Simulation summary

When the band of the Si-O stretch of OH bonded to Si (mixed with the motion of the slab's own bonds; symmetric Si-O stretch of OH bonded to Si; the lower in wavenumber of 2 such; one mode per cell) at the reacting site after the step O-H* + SiMe3Cl → O-SiMe3* + HCl on amorphous SiO2 with a surface OH density of 4.1 nm⁻² (1.5 nm² cell) is calculated with PBEsol (remark: not checked against measurements; one small patch, and a learned potential made the glass; the product may have lower forms), the absolute IR intensity A per cell (E-field perpendicular to the surface) is 12 km/mol.

When the band of the bend of SiH bonded to three Si (2 modes per cell) at the reacting site after the step SiH3CH3(g) → SiH2CH3* + H* (at neighbouring atoms of two dimers in one row (bare Si and bare Ge)) on Si(001)-2×1 surface without adsorbates (2.4 nm² cell) is calculated with r²SCAN+rVV10 (remark: not checked against measurements; this method's intensities are noisy on Si and Ge, and weak ones by twofold or more; the product may have lower forms), the absolute IR intensity A per cell (E-field perpendicular to the surface) is 0.1 km/mol.